{"compound": "Al2 Hf6 O1", "space_group": "No. 164", "system": "in the unit cell of Ti6Al2O", "method": "DFT (r2SCAN)", "mean distance to the closest neighbouring atom [Å]": 2.277, "first-shell ⟨d⟩ at the Hf site [Å]": 2.122}
{"compound": "Cl1 Fe1 O4 W1", "space_group": "No. 59", "system": "++−− spin pattern", "method": "rev-vdW-DF2", "mean distance to the closest neighbouring atom [Å]": 1.877}
{"compound": "Cd1 Mg2 Se5 Zn2", "space_group": "No. 119", "system": "in the unit cell of Mg2CdZn2S5", "method": "DFT-PBEsol", "mean distance to the closest neighbouring atom [Å]": 2.396, "average of the 4 shortest interatomic distances from the Se site [Å]": 2.413}
{"compound": "Ir5Co", "space_group": "C2/m", "system": "spins 120° spiral", "method": "DFT-PBEsol", "mean distance to the closest neighbouring atom [Å]": 2.635}
{"compound": "Ag2 Ga1 La4 Ni1", "space_group": "No. 166", "system": "in the unit cell of La4AuAg2Ga", "method": "DFT (r2SCAN)", "mean distance to the closest neighbouring atom [Å]": 3.185, "average of the 8 shortest interatomic distances from the Ni site [Å]": 3.204}
{"compound": "Mg1 O2 Zn1", "space_group": "No. 12", "system": "(001) in-plane biaxial strain of +3%, no out-of-plane cell relaxation", "method": "DFT (r2SCAN)", "mean distance to the closest neighbouring atom [Å]": 2.138, "minimum first-shell coordination distance d_min of Zn [Å]": 2.146, "maximum distance from Zn to its first-shell neighbors [Å]": 2.196}
{"compound": "Nb1 O7 Y3", "space_group": "No. 63", "system": "(001) in-plane biaxial strain of +2.4%, no out-of-plane cell relaxation", "method": "hybrid DFT (HSE06)", "mean distance to the closest neighbouring atom [Å]": 2.101, "minimum first-shell coordination distance d_min of Nb [Å]": 1.934, "maximum distance from Nb to its first-shell neighbors [Å]": 1.990}
{"compound": "Ge1 S1 Sn1 Te1", "space_group": "No. 6", "system": "[010] axis strained by +3%, remaining dimensions unchanged", "method": "r2SCAN+rVV10", "mean distance to the closest neighbouring atom [Å]": 2.636, "minimum first-shell coordination distance d_min of Te [Å]": 2.736, "maximum distance from Te to its first-shell neighbors [Å]": 2.935}
{"compound": "Al1 Lu1 Se4 Zn1", "space_group": "No. 82", "method": "DFT-PBEsol", "mean distance to the closest neighbouring atom [Å]": 2.443, "average of the 3 shortest interatomic distances from the Se site [Å]": 2.508}
{"compound": "Cd2 Hg3 S3 Se2", "space_group": "No. 166", "system": "in the unit cell of Cd2Pb3S3Se2", "method": "DFT (r2SCAN)", "mean distance to the closest neighbouring atom [Å]": 2.898, "average of the 6 shortest interatomic distances from the Hg site [Å]": 2.941}
{"compound": "Al1 Cr1 Ga1 In1 O6", "space_group": "No. 146", "system": "magnetic moments in a 120° spiral", "method": "DFT-PBEsol", "mean distance to the closest neighbouring atom [Å]": 1.940}
{"compound": "Cl6 Fe1 Tl1", "space_group": "No. 148", "system": "up-up-down magnetic order", "method": "DFT-PBEsol", "mean distance to the closest neighbouring atom [Å]": 2.395}
{"compound": "TiWO4", "space_group": "C2/m", "system": "on the lattice of TiVO4", "method": "DFT (r2SCAN)", "mean distance to the closest neighbouring atom [Å]": 1.843, "first-shell ⟨d⟩ at the W site [Å]": 1.750}
{"compound": "Ge1 Ru1", "space_group": "No. 12", "system": "in the unit cell of CoGe", "method": "DFT-PBEsol", "mean distance to the closest neighbouring atom [Å]": 2.380, "average of the 10 shortest interatomic distances from the Ru site [Å]": 2.485}
{"compound": "rock-salt InP", "system": "[110] axis strained by +2.4%, remaining dimensions unchanged", "method": "DFT (r2SCAN)", "mean distance to the closest neighbouring atom [Å]": 2.747, "minimum first-shell coordination distance d_min of In [Å]": 2.747, "maximum distance from In to its first-shell neighbors [Å]": 2.781}
{"compound": "Au4Ga3Sb", "space_group": "I4/mmm", "system": "on the lattice of Au4Sn3Sb", "method": "DFT (r2SCAN)", "mean distance to the closest neighbouring atom [Å]": 2.787, "average of the 6 shortest interatomic distances from the Ga site [Å]": 2.832}